Calculated properties

| formula | space group | case | method | remark | result |
|---|---|---|---|---|---|
| the gas-phase oxidative addition WCp2 + CH3OH → WH(CH3O)Cp2 | - | - | ωB97M-V//ωB97X-D3(BJ) | - | Eckart tunnelling factor κ for the highest singlet-path TS at 100 °C 3.2; Eckart tunnelling factor κ for the highest singlet-path TS at 200 °C 2; Eckart tunnelling factor κ for the highest singlet-path TS at 300 °C 1.6; Eckart tunnelling factor κ for the highest singlet-path TS at 400 °C 1.4 |
| bare Ru(0001) | - | reaction Ru(PhEt)(Et-chd) → Ru(PhEt)* + Et-chd* (Ru(PhEt)(Et-chd) = (1-ethyl-1,4-cyclohexadiene)(ethylbenzene)ruthenium) at a full inhibitor layer of pyridine (bound by pyridine → pyridine*; 2.5 per nm²), 1.57 nm² cell, gas at 10 Pa | transition-state theory on optB88-vdW//r²SCAN+rVV10 | not checked against measurements; from a constrained structure, not a true saddle; its electronic state is in doubt; the inhibitors move aside, over an unknown barrier; with estimated vibrations | base-10 logarithm of the unimolecular rate constant from the adsorbed state in s⁻¹ at 250 °C -29.3 |
| low-density amorphous InGaZnO<sub>4</sub> (4.75 g/cm³) with one O atom replaced by N | - | O site with d(O–Zn) = 2.06 Å and d(O–In) = 2.07, 2.09 Å in the defect-free cell | DD-PBE0 | a learned potential made the glass; not checked against measurements, and a related check on crystals missed; a single hole may be bound too weakly; one site in one model | donor ionization energy (+/0) 1.79 eV; (0/−) acceptor level below the conduction band 1.20 eV; (+/0) donor level above the valence band 1.99 eV; acceptor ionization energy (0/−) 2.58 eV |
| amorphous Ga-Zn oxide (Ga:Zn = 2:1) | - | O atom (neighbours Ga at 1.84 Å (which has 3 O), Ga at 1.87 Å (4 O), Zn at 1.91 Å (4 O); 2.87 Å from the defect) at an O vacancy (charge +1; the missing O was bonded to 2 Ga and 1 Zn; nearest metals Ga at 1.7 Å, Ga at 1.8 Å, Zn at 2.2 Å, Zn at 3.0 Å and Ga at 3.0 Å) | HSE06 on r²SCAN geometries | not checked against measurements; a learned potential made the glass; this form is never the stable one in HSE06 | ¹⁷O isotropic hyperfine coupling constant -33.0 MHz; ¹⁷O HFC tensor principal value of least magnitude -23.2 MHz; intermediate-magnitude principal value of the ¹⁷O hyperfine tensor -23.6 MHz; principal ¹⁷O hyperfine coupling constant of largest magnitude -52.1 MHz |
| amorphous TiO<sub>2</sub> surface bearing 4.1 OH groups per nm² | - | reaction Mo(MeCp)(CO)2(NO) → Mo(CO)2(NO)* + MeCp* (Mo(MeCp)(CO)2(NO) = dicarbonyl(methylcyclopentadienyl)(nitrosyl)molybdenum), 10 Pa gas pressure, 1.46 nm² cell | transition-state theory on r²SCAN+rVV10 | this method missed its lab check on sticking probabilities; a lower path may exist; one patch of a glass that a learned potential made; the saddle may be that of another motion; with estimated vibrations | log10 of the first-order pre-exponential factor for reaction of the adsorbed species in s⁻¹ at 250 °C 12.8; base-10 logarithm of the unimolecular rate constant from the adsorbed state in s⁻¹ at 250 °C -4.5 |
| N(CH<sub>3</sub>)<sub>3</sub> adsorbate on the Al/Rh-terminated RhAl(110) facet | - | - | rev-vdW-DF2 | - | change in zero-point energy upon adsorption 0.06 eV; adsorbate net charge from Bader charge analysis -0.09 e; adsorption-induced work function change at a coverage of one adsorbate per 1.01 nm² -1.14 eV; maximum harmonic vibrational wavenumber of the adsorbate 3018 cm⁻¹ |
| monoclinic hafnium oxide | P2<sub>1</sub>/c, No. 14 | hydrogen-aluminum pair (H<sub>i</sub>–Al<sub>Hf</sub>), q = 0, point group C1 | r2SCAN meta-GGA | - | H–O bond length at the defect 0.972 Å; H···O distance from the defect H atom to the nearest acceptor it points toward 2.061 Å; interatomic distance d_Al–O from the defect Al, averaged over 3 adjacent O atoms 1.898 Å; net μ<sub>spin</sub> 0 Bohr magnetons |
| loss of one N atom from adsorbed CCN to the Al/Co-terminated CoAl(110) surface, leaving C2* and N* | - | - | harmonic transition-state theory on rev-vdW-DF2 | this method missed its lab check on barriers | log10 of the rate constant of the forward reaction in s⁻¹ at 200 °C -2.8; log10 of the rate constant of the forward reaction in s⁻¹ at 300 °C -0.3; log10 of the rate constant of the forward reaction in s⁻¹ at 400 °C 1.5 |
| bare W(110) surface versus an amorphous Si<sub>3</sub>N<sub>4</sub> surface with 4.3 NH<sub>2</sub> per nm² and 4.3 NH per nm² | - | initial uptake of MoCl5 after the inhibitor thiophene (100 Pa; a full layer wherever it stays), precursor pressure of 10 Pa | transition-state theory on r²SCAN+rVV10 (no better than guessing on published processes) | this method missed its lab check on sticking probabilities; first steps on ideal surfaces, not a film's selectivity; one patch of a glass that a learned potential made; the slab has a lower form; this approach missed its lab check on selectivity; uptake on Si3N4 may be too high; uptake on W(110) is rough | log10 of the relative uptake rate on W(110) versus Si<sub>3</sub>N<sub>4</sub> at 250 °C 0.0 |
| Cu(dmap)2 adsorbed on Cu(111) | - | dmap: 1-dimethylamino-2-propoxide | rev-vdW-DF2 | - | change in zero-point energy upon adsorption -0.04 eV; adsorbate net charge from Bader charge analysis -0.37 e; adsorption-induced work function change at a coverage of one adsorbate per 1.41 nm² -1.31 eV; maximum harmonic vibrational wavenumber of the adsorbate 3042 cm⁻¹ |
| hydrogenated amorphous silicon carbonitride (SiCN:H) with 39% H (modelled as Si36N22C28H54) | - | one NO molecule, at one cell's lowest site, centred 2.31 Å from the nearest atom of the undisturbed glass, closest contact N to H 2.27 Å | PBE0-D3(BJ) on r²SCAN+rVV10 geometries | not checked against measurements; the glass is a bond-switching model; the search can miss sites where the gas takes an electron or reacts | incorporation energy relative to the isolated gas species (negative if bound) -0.19 eV |
| MoO<sub>2</sub>Br<sub>2</sub>* → MoOBr<sub>2</sub>* + O* on Mo(111) | - | - | r²SCAN+rVV10//rev-vdW-DF2 | this method puts whole depositions too far uphill | reaction energy relative to isolated adsorbed species, without coadsorbate interactions 0.05 eV |